First-principles data

Task: estimate the r²SCAN result for Ti3Nb3B4 (titanium niobium boride) (Amm2).
Answer: net magnetic moment μ 0.05 μB/atom

Q: What does r²SCAN give for Mg3PtAg (Cmcm) (remark: metallic, and in good metals electrons carry most of the heat)?
A: The B/G ratio is 2.47, the P-wave velocity V_P is 3.88 km s⁻¹, the sound velocity v_T (shear mode) is 1.99 km s⁻¹, the average elastic wave velocity v_m is 2.23 km s⁻¹, the Debye temperature is 255 K and the minimum lattice thermal conductivity κ_min is 0.65 W m-1 K-1.

Task: estimate the r²SCAN result for intermetallic Ca5Pd2Au2 (Cmce).
Answer: palladium 4d occupation number per atom 9.7, DOS-weighted average of E − E_F over occupied Pd 4d states -2.84 eV, gold 5d occupation number per atom 9.9 and DOS-weighted average of E − E_F over occupied Au 5d states -4.84 eV

Q: What does r2SCAN+rVV10 give for EuGa2Te4 (Cccm)?
A: The C11 is 74.9 GPa, the C12 is 17.3 GPa, the C13 is 15.3 GPa, the C22 is 54.8 GPa, the C23 is 11.7 GPa and the C33 is 56.2 GPa.